RPBE run on in-plane Pt diffusion at the Cu(111)/TiN(111) coincidence interface (Ti-terminated TiN), domain-matched at 4:3 surface unit cells, 30° twist, TiN carrying strains of -2.4% and -2.4% (remark: the same calculation in r2SCAN missed its lab check; an idealized interface) finished: migration barrier of the pair of substitutional Pt and a vacancy on Cu sites (along [-101]) = 0.63 eV, migration barrier of the pair of substitutional Pt and a vacancy on Cu sites (along [1-21]) = 0.63 eV